Computed values

crystal; functional; minimum adatom–Ru distance in the ground-state adsorption geometry [Å]; perpendicular height over the clean surface's highest atom, in the most favorable site [Å]; Bader charge in the most favourable adsorption site [e]; adatom local spin magnetic moment, magnitude, by Hirshfeld analysis at the energetically most favorable site [Bohr magnetons]; energy of the hcp hollow relative to the fcc hollow [eV]
single nickel adatom on ruthenium (0001) subjected to 3% in-plane biaxial compression; r²SCAN+rVV10; 2.39; 1.83; 0.07; 0.47; -0.136